Computed values

crystal	space group	case	theory	remark	V/N [Å3/atom]
InAl4BP6	#8	-	PET-MAD-S 1.6 (machine-learned potential)	-	19.8
C6H4ClNO	#4	-	r²SCAN+D4	-	11.6
ZnAs2F12	#2	1.5 GPa	rev-vdW-DF2	-	11.9
Hf4NbCrN6	#38	-	DFT (r2SCAN)	doubtful: two programs disagree under PBEsol	11.3